* ordered NaGa0.5Al0.5O2 (space group C2/m): RPBE electron band mass 0.34 m0
* LuYO3 (space group P3m1): DFT (r2SCAN) (remark: doubtful: it includes the strain energy of another functional's geometry) formation energy from the elements -3.8 eV/atom
* TaWCN (space group Cm), +3% uniaxial strain parallel to [010]: SevenNet-0 (machine-learned potential) strain energy 10.18 meV per atom, σ (uniaxial, tension positive) 9.803 GPa
* Li3V2SbO6 (space group C2/m): DFT (PBE) formation energy from the elements -1.8 eV/atom